Within transition-state theory on rev-vdW-DF2//r2SCAN+rVV10, the reaction O-H* + HfCp(NMe2)3 → O-Hf(C5H5)(NMe2)2* + HNMe2 (HfCp(NMe2)3 = (cyclopentadienyl)tris(dimethylamido)hafnium) at a full inhibitor layer of butyl(dimethylamino)dimethylsilane (bound by SiMe2(nBu)(NMe2) + H* → SiC6H15* + C2H7N; 2.1 per nm²) on amorphous SiO2 with 4.1 OH per nm² (1.45 nm² cell, gas at 10 Pa) (remark: not checked against measurements; an unconfirmed saddle; one patch of a glass that a learned potential made; the slab has a lower form; with estimated vibrations) is found to have a kB T² d ln k/dT for the reaction from the adsorbed state at 250 °C of 1.02 eV, a log10 of the rate constant from the adsorbed state in s⁻¹ at 250 °C of 1.0 and a log10 of the probability of reaction per gas-surface collision at 250 °C of -12.9. Within r2SCAN on HSE06 geometries, O-site C neighboring O-site C in m-HfO₂ (charge +1, spin 1/2, on the O site with 3 Hf at a mean 2.08 Å and the O site with 3 Hf at a mean 2.08 Å, about C1 symmetry, nucleus: C with 1 C at 1.30 Å and 3 Hf at 2.29 to 2.62 Å, part of the defect and with the most spin) (remark: in a test radical the isotropic part was over 25% off the all-electron value) is found to have an isotropic HFCC for ¹³C of 14.4 MHz and a dipolar ¹³C hyperfine coupling constant T (A∥ = a_iso + 2T) of 22.6 MHz. Within HSE06 on r2SCAN geometries, a Zn atom (neighbours O at 1.99, 2.01 and 2.01 Å; H at 1.65 Å; nearest metal Zn at 2.80 Å; 1.65 Å from the defect) at interstitial H (charge -1; as H on metal; nearest metals Zn at 1.7 Å, In at 2.0 Å, Ga at 2.4 Å, Zn at 3.0 Å and Ga at 3.1 Å) in amorphous phase of InGaZnO₄ (3 K/ps quench) (remark: such values missed their lab check; a learned potential made the glass; usually not the lowest form at this charge) is found to have a ⁶⁷Zn quadrupolar coupling constant C_Q of 8.8 MHz and an electric-field-gradient (EFG) asymmetry η of 0.53. Within r2SCAN on r2SCAN+rVV10 geometries, a surface Ru atom (bonded to O and 9 Ru, and to Cl of the adsorbate; 1.1 Å below the adsorbate-free surface's top heavy atom; one of 2 alike) beside reacted MoOCl4 (split into Cl3MoO (on O and Ru) and Cl (on Ru)) on Ru(0001) surface with a 1/4 ML p(2×2) oxygen adlayer in hcp hollow sites (0.99 nm⁻² coverage) (remark: other products may be lower) is found to have an initial-state Bader charge of Ru (no core hole) of 0.34 e and a Ru Bader charge (core-hole state, incl. hole charge) of 0.02 e. a single adsorbed tungsten atom on a pseudomorphic tungsten double layer supported on Mo(110) was studied in transition-state theory on r2SCAN+rVV10 (remark: not checked against measurements; the added element's arrangement is assumed), where its single-path hopping rate in the most favorable direction at 25 °C equals 0.00016 s⁻¹, its single-path hopping rate in the most favorable direction at 100 °C equals 0.26 s⁻¹, its single-path hopping rate in the most favorable direction at 250 °C equals 1200 s⁻¹ and its single-path hopping rate in the most favorable direction at 400 °C equals 130000 s⁻¹. the aqueous oxidation of the Si-Si bond of SiH3-SiH3 (a cluster model of silicon) by H2O2 with H3O⁺ (3 extra explicit H2O, preassociated etchant at 1 mol/L, concerted oxidation) was studied in r2SCAN-D4/SMD//B3LYP-D4 (remark: this method missed its lab check), where its activation free energy at 25 °C (largest rise from the reactants or any earlier minimum) equals 82.5 kJ mol⁻¹ and its log₁₀(k_TST/s⁻¹) per bond (25 °C, [preassociated etchant] = 1 M) equals -1.7.